Simulation summary

Compound, Symmetry, observed, Functional, Result
Fe4Rh3, I4/mmm, -, r2SCAN with spin–orbit coupling, magnetic anisotropy constant K -0.50 MJ/m³; anisotropy energy E_ani -0.071 meV per magnetic atom
TiTa2Mn3, P4/mmm, -, r2SCAN with spin–orbit coupling, magnetic anisotropy constant K -0.075 MJ/m³; anisotropy energy E_ani -0.013 meV per magnetic atom
ScV2Ru3, P4/mmm, -, r2SCAN with spin–orbit coupling, magnetic anisotropy constant K 0.031 MJ/m³; anisotropy energy E_ani 0.0082 meV per magnetic atom
Zr3MnN, Cmcm, -, r2SCAN with spin–orbit coupling, magnetic anisotropy constant K 0.12 MJ/m³; anisotropy energy E_ani 0.067 meV per magnetic atom
Na2CrVSe4, P2/m, -, r2SCAN with spin–orbit coupling, magnetic anisotropy constant K 0.13 MJ/m³; anisotropy energy E_ani 0.068 meV per magnetic atom; μ₀H_a 0.94 T; magnetic hardness parameter κ 1.16; theoretical (BH)_max 24 kJ/m³
Lu2CoB6, Pbam, -, r2SCAN with spin–orbit coupling, magnetic anisotropy constant K 0.049 MJ/m³; anisotropy energy E_ani 0.027 meV per magnetic atom
Pd2Pt, P-3m1, -, r2SCAN with spin–orbit coupling, magnetic anisotropy constant K 1.30 MJ/m³; anisotropy energy E_ani 0.12 meV per magnetic atom; μ₀H_a 11 T; magnetic hardness parameter κ 4.36; theoretical (BH)_max 17 kJ/m³
ScFe3C, Pm-3m, -, r2SCAN with spin–orbit coupling, magnetic anisotropy constant K -0.82 MJ/m³; anisotropy energy E_ani -0.10 meV per magnetic atom
Fe2Ir9Cu, P4/mmm, -, r2SCAN with spin–orbit coupling, magnetic anisotropy constant K 4.36 MJ/m³; anisotropy energy E_ani 2.2 meV per magnetic atom
Cr5B2P, I4/mcm, -, r2SCAN with spin–orbit coupling, magnetic anisotropy constant K -0.10 MJ/m³; anisotropy energy E_ani -0.010 meV per magnetic atom
CoPd3, P6_3/mmc, "Co0.25Pd0.75 (alloy, Fm-3m): magnetic anisotropy constant = 0.07 MJ/m³ (perpendicular film anisotropy Ku = MsHk/2, 50 nm sputtered film on MgO seed, nominal composition, approximate)", r2SCAN with spin–orbit coupling, magnetic anisotropy constant K 1.88 MJ/m³; anisotropy energy E_ani 0.67 meV per magnetic atom; μ₀H_a 7.5 T; magnetic hardness parameter κ 2.43; theoretical (BH)_max 79 kJ/m³
YCoNiP2, I-4m2, -, r2SCAN with spin–orbit coupling, magnetic anisotropy constant K -0.0034 MJ/m³; anisotropy energy E_ani -0.0015 meV per magnetic atom
VCuAu2, P4/mmm, -, r2SCAN with spin–orbit coupling, magnetic anisotropy constant K -0.78 MJ/m³; anisotropy energy E_ani -0.30 meV per magnetic atom
alpha-quartz-type FePO4, P3121, -, r2SCAN with spin–orbit coupling, magnetic anisotropy constant K -0.071 MJ/m³; anisotropy energy E_ani -0.037 meV per magnetic atom
NaCrSi2O6, C2/c, -, r2SCAN with spin–orbit coupling, magnetic anisotropy constant K 0.051 MJ/m³; anisotropy energy E_ani 0.034 meV per magnetic atom
Hf2NbCo, P4/mmm, -, r2SCAN with spin–orbit coupling, magnetic anisotropy constant K -0.30 MJ/m³; anisotropy energy E_ani -0.14 meV per magnetic atom
Zr4Fe3Ru, P4/mmm, -, r2SCAN with spin–orbit coupling, magnetic anisotropy constant K -0.099 MJ/m³; anisotropy energy E_ani -0.027 meV per magnetic atom
Mg6MnN5, P6_3/mcm, -, r2SCAN with spin–orbit coupling, magnetic anisotropy constant K -0.25 MJ/m³; anisotropy energy E_ani -0.23 meV per magnetic atom
TiNbCo2, P4/mmm, -, r2SCAN with spin–orbit coupling, magnetic anisotropy constant K -0.058 MJ/m³; anisotropy energy E_ani -0.010 meV per magnetic atom
Fe5Pt, Cmmm, -, r2SCAN with spin–orbit coupling, magnetic anisotropy constant K 0.98 MJ/m³; anisotropy energy E_ani 0.092 meV per magnetic atom; μ₀H_a 1.1 T; magnetic hardness parameter κ 0.49; theoretical (BH)_max 1025 kJ/m³
NiRuIr4, Pmmm, -, r2SCAN with spin–orbit coupling, magnetic anisotropy constant K 0.40 MJ/m³; anisotropy energy E_ani 0.20 meV per magnetic atom
MnPt3, I4/mmm, -, r2SCAN with spin–orbit coupling, magnetic anisotropy constant K 7.02 MJ/m³; anisotropy energy E_ani 2.6 meV per magnetic atom
V2Co4Ni3, C2/m, -, r2SCAN with spin–orbit coupling, magnetic anisotropy constant K 0.25 MJ/m³; anisotropy energy E_ani 0.026 meV per magnetic atom; μ₀H_a 1.0 T; magnetic hardness parameter κ 0.89; theoretical (BH)_max 80 kJ/m³
Hf6FeBi2, P-62m, -, r2SCAN with spin–orbit coupling, magnetic anisotropy constant K 0.0097 MJ/m³; anisotropy energy E_ani 0.012 meV per magnetic atom
Ni2Pt5Zn, Pbam, -, r2SCAN with spin–orbit coupling, magnetic anisotropy constant K 0.70 MJ/m³; anisotropy energy E_ani 0.24 meV per magnetic atom; μ₀H_a 5.8 T; magnetic hardness parameter κ 3.10; theoretical (BH)_max 18 kJ/m³
TiV3Ru4, Pmmm, -, r2SCAN with spin–orbit coupling, magnetic anisotropy constant K 0.023 MJ/m³; anisotropy energy E_ani 0.0053 meV per magnetic atom
CrN, P63/mmc, -, r2SCAN with spin–orbit coupling, magnetic anisotropy constant K -2.07 MJ/m³; anisotropy energy E_ani -0.23 meV per magnetic atom
ZrCo6Zn6, Immm, -, r2SCAN with spin–orbit coupling, magnetic anisotropy constant K 0.21 MJ/m³; anisotropy energy E_ani 0.037 meV per magnetic atom; μ₀H_a 0.80 T; magnetic hardness parameter κ 0.79; theoretical (BH)_max 83 kJ/m³
Mn6FePt, P4/mmm, -, r2SCAN with spin–orbit coupling, magnetic anisotropy constant K 1.06 MJ/m³; anisotropy energy E_ani 0.11 meV per magnetic atom; μ₀H_a 2.6 T; magnetic hardness parameter κ 1.13; theoretical (BH)_max 209 kJ/m³
NbNiZn2, I4/mmm, -, r2SCAN with spin–orbit coupling, magnetic anisotropy constant K 0.19 MJ/m³; anisotropy energy E_ani 0.065 meV per magnetic atom
orthorhombic YFeO3, -, magnetic anisotropy constant = 0.043 MJ/m³ (uniaxial constant Ku), r2SCAN with spin–orbit coupling, magnetic anisotropy constant K 0.021 MJ/m³; anisotropy energy E_ani 0.0075 meV per magnetic atom
V6GaGe, Pm-3, -, r2SCAN with spin–orbit coupling, magnetic anisotropy constant K 0.015 MJ/m³; anisotropy energy E_ani 0.0017 meV per magnetic atom